Calculated properties

Si3N4/Al0.25Ga0.75N structure with polar interfaces, Ga atom (bonded to 4 N at 1.94 to 1.96 Å; 4.3 Å from the defect's centre; 5.9 Å into the Al0.25Ga0.75N from the interface at the metal face (0001) of Al0.25Ga0.75N) at interstitial H (charge +1; 3.9 Å into the Al0.25Ga0.75N from the interface at the metal face (0001) of Al0.25Ga0.75N) in a stack by HSE06 hybrid DFT (remark: one small model of the interface) → Ga IAO charge (ground state) 0.86 e